crystal; symmetry; system; theory; remark; result
AgMg2InS4; I-42m; Li on Mg's site; r2SCAN with HSE06 band edges; further charges may be stable; "trap level E_t − E_v (0/−1) 0.80 eV; trap depth E_c − E_t (0/−1) 2.02 eV"
tetragonal C4H6AgN3; I-42d; hydrogen vacancy, 16e Wyckoff site, (x, y, z) = (0.06, 0.62, 0.63); r2SCAN+rVV10 with HSE06 band edges; -; "trap level E_t − E_v (+1/0) 0.09 eV; trap depth E_c − E_t (+1/0) 4.18 eV; trap level E_t − E_v (0/−1) 2.75 eV; trap depth E_c − E_t (0/−1) 1.53 eV"
rhombohedral Y3IrO6; R-3; iridium vacancy, Wyckoff position 3a (0, 0, 0); DFT-HSE06; -; "trap level E_t − E_v (−2/−3) 1.06 eV; trap depth E_c − E_t (−2/−3) 2.79 eV"
monoclinic Ba2WO3F4; Cc; interstitial hydrogen; DFT-HSE06; -; "trap level E_t − E_v (+1/0) 4.05 eV; trap depth E_c − E_t (+1/0) 1.24 eV"